Calculated properties

Within DFT (PBEsol), Cs2TiCl2Br4 [I4/mmm, No. 139] is found to have a volume per atom of 32 Å³/atom. Within MACE-MPA-0 (machine-learned potential), MnPtPdNi [P2/m, No. 10] (remark: without LO-TO splitting) is found to have a highest phonon wavenumber at q = 0 (without LO–TO splitting) of 236 cm^-1. Within hybrid DFT (HSE06), MgNi2Te3 [P6_322, No. 182] is found to have a computed band gap of 0.0 eV. Within SevenNet-l3i5+D3(BJ) (machine-learned potential), InGaS3 [Cmc2_1, No. 36] is found to have a volume per atom of 22 Å³/atom. Within hybrid DFT (HSE06), Fe2NiB [I-4, No. 82] is found to have a computed band gap of 0.0 eV. Within PET-OMat-S (machine-learned potential), TaNi2Pd [Pmmn, No. 59] is found to have a bulk modulus B of 220 GPa. LaCuO3 [R-3c, No. 167] (+0.5% (0001) biaxial strain) was studied in PBEsol+DMFT, where its largest screened d-shell local moment in the paramagnetic phase equals 0.109 μ_B, its max. instantaneous d moment equals 0.940 μ_B and its quasiparticle mass enhancement 1/Z equals 1.317. HgMoF6 [Fm-3m] was studied in DFT (LDA), where its computed Eg (direct) equals 0.412 eV. Within PET-MAD-S 1.6 (machine-learned potential), U4B3C5 [Pmm2] (+2.4% uniaxial strain along [100]) is found to have an E_strain of 4.553 meV/atom and a uniaxial stress (tension positive) of 5.240 GPa. Ni3Te4 [R-3m] (at 5 GPa) was studied in DFT (r2SCAN), where its volume change equals -6.511 %. NbSi2O6 [P-31m, No. 162] (uniaxial strain ∥ [0001]: +1.5%) was studied in r2SCAN+rVV10, where its near-Fermi-level density of states (DOS, window half-width ≈ 0.2 eV) equals 0.656 states/eV per atom. Within rVV10, Nb2Sn2S7Se [P3m1] is found to have a volume per atom of 22 Å³/atom. Within DFT (r2SCAN), CaLa2PbO6 [R-3, No. 148] is found to have an elastic stiffness constant C13 of 36.90 GPa, an elastic stiffness constant C33 of 115.7 GPa, an elastic stiffness constant C44 of 39.68 GPa, a Poisson's ratio (Voigt–Reuss–Hill average) of 0.269, a vL (polycrystal) of 4.769 km/s and a transverse wave speed cT in a polycrystalline solid of 2.680 km/s. Cs3Na6SbAs2O12 [I222, No. 23] was studied in TASK, where its computed Eg (direct) equals 4.795 eV. Within HSE06+D3(BJ), LuInO3 [Cmc2_1, No. 36] (remark: doubtful: it includes the strain energy of another functional's geometry) is found to have a formation energy of -2.7 eV atom⁻¹. Within DFT (PBEsol), Ti2CoCuAl4 [R-3m, No. 166] (+0.5% (11-20) biaxial strain) is found to have a near-Fermi-level density of states (DOS, window half-width ≈ 0.2 eV) of 0.843 states/eV per atom, an E_strain of 0.344 meV/atom and an avg. in-plane stress (+ = tension) of 0.783 GPa.